{"formula": "BaSrHg2Pb2", "sg": "P3m1, trigonal", "xc": "r²SCAN", "states at Fermi level with spin-orbit coupling [per eV per atom]": 0.13}
{"formula": "PdPtAu2", "sg": "P4/mmm, tetragonal", "xc": "r²SCAN", "states at Fermi level with spin-orbit coupling [per eV per atom]": 0.65}
{"formula": "Ca3LaPt8", "sg": "R3m", "xc": "r²SCAN", "states at Fermi level with spin-orbit coupling [per eV per atom]": 0.85, "cohesive energy with spin-orbit coupling [eV/atom]": 5.31}
{"formula": "CrTeS4", "sg": "P2/m", "xc": "r²SCAN+rVV10", "states at Fermi level with spin-orbit coupling [per eV per atom]": 0.08}
{"formula": "Ba6Au3Br2", "sg": "C2/m", "xc": "r²SCAN", "states at Fermi level with spin-orbit coupling [per eV per atom]": 0.58}
{"formula": "CsNiOs2O8", "sg": "P-1, triclinic", "xc": "r²SCAN+U", "states at Fermi level with spin-orbit coupling [per eV per atom]": 0.48}
{"formula": "HfZrPd3", "sg": "C2/m, monoclinic", "xc": "r²SCAN", "states at Fermi level with spin-orbit coupling [per eV per atom]": 0.62}
{"formula": "Hf3Zr3ZnSb2", "sg": "P-62m, hexagonal", "xc": "r²SCAN", "states at Fermi level with spin-orbit coupling [per eV per atom]": 0.44}